DFT results

r2SCAN+rVV10 predicts that baddeleyite-type niobium(V) oxynitride has an elastic shear modulus of 126 GPa and a Young's modulus of 328 GPa.
DFT-r2SCAN gives Sc4V23FeGe24 (space group C2) an elastic shear modulus of 103 GPa and a Young's modulus of 249 GPa.
DFT-r2SCAN predicts that Mn2FeAl3 (space group P4/mmm) has an elastic shear modulus of 79 GPa and a Young's modulus of 195 GPa.
DFT-r2SCAN gives iron orthotantalate (space group I41md) an elastic shear modulus of 103 GPa and a Young's modulus of 268 GPa.